crystal & space group & case & functional & remark & result \\
\hline
ScRhCoIn & F$\bar{4}$3m, no. 216 & (110) face, 4.4 Å film & HSE & - & D(E) averaged from about 0.2 eV below to about 0.2 eV above E$_{F}$ 0.504 states/eV per atom \\
V$_{2}$MoMn & P4/mmm, no. 123 & neutral missing Mo atom (Va$_\text{Mo}$), 32-atom cell, from the pure elements & PET-OMat-S (machine-learned potential) & - & formation enthalpy 2.73 eV \\
CaMg$_{3}$ & P6$_{3}$/mmc, no. 194 & (10$\bar{1}$1) face, 11.8 Å film & MS-PBEl & doubtful: it includes the strain energy of another functional's geometry & surface formation energy 0.64 J m⁻² \\
Ce$_{3}$CoAlS$_{7}$ & P6$_{3}$, no. 173 & neutral F interstitial defect (F$_\text{i}$), 24-atom cell & HSE & - & D(E) averaged from about 0.4 eV below to about 0.4 eV above E$_{F}$ 0.135 states/eV per atom; degree of spin polarisation around E$_{F}$ 94.46 %; total spin moment per cell 7 Bohr magnetons; highest spin moment of any atom 1.197 Bohr magnetons \\
In$_{4}$GaTe$_{4}$Se & Imm2, no. 44 & neutral missing Te atom (VTe) (site 1 of 4), 30-atom cell, from the pure elements & GGA-PBEsol & - & formation enthalpy 1.34 eV \\
Ba$_{5}$Cr$_{5}$O$_{14}$ & P$\bar{3}$m1, no. 164 & - & HSE & not the ground state; doubtful: it includes the strain energy of another functional's geometry & formation energy from the elements -2.54 eV atom⁻¹ \\
ScNiSi$_{3}$ & Cmmm, no. 65 & (100) face, 3.8 Å film & r²SCAN & - & WF 4.70 eV \\
ReAl$_{12}$ & Im$\bar{3}$, no. 204 & - & WC & - & D(E) averaged from about 0.4 eV below to about 0.4 eV above E$_{F}$ 0.248 states/eV per atom \\
MnFeB2 & Amm2 & (010) surface, 7.2 Å film & HSE & - & net magnetization 1.36 μ_B/atom \\
Ga$_{3}$N$_{2}$As & P3m1, no. 156 & neutral missing N atom (VN) (site 3 of 4), 36-atom cell, from the pure elements & r2SCAN+SOC & doubtful: it includes the strain energy of another functional's geometry & formation enthalpy 3.06 eV \\
Hf$_{3}$Au$_{2}$CuAl$_{3}$ & P31m, no. 157 & neutral antisite Al on the Hf sublattice (AlHf), 27-atom cell, from the pure elements & r2SCAN+SOC & doubtful: it includes the strain energy of another functional's geometry & formation enthalpy 1.06 eV \\
strontium metatantalate & P$\bar{3}$1m, no. 162 & (10$\bar{1}$1) face, 10.4 Å film & r²SCAN & - & EA 2.58 eV \\
In$_{4}$GaAs$_{3}$Sb$_{2}$ & Cm, no. 8 & (010) face, 6.6 Å film & GGA-PBEsol & - & valence band maximum below the vacuum level 4.79 eV \\
rubidium silver bismuth chloride & I4/m, no. 87 & (100) face, 3.7 Å film & HSE & - & surface formation energy 0.23 J m⁻² \\
Zr$_{3}$SnN & Cmcm, no. 63 & - & r²SCAN & - & atomic volume 18.4 Å3/atom \\
Ti5Te4 & I4/m & Na substituting for Ti (12-fold site), 1 in 15 & GGA-PBEsol & - & D(E) averaged from about 0.4 eV below to about 0.4 eV above E$_{F}$ 0.825 states/eV per atom \\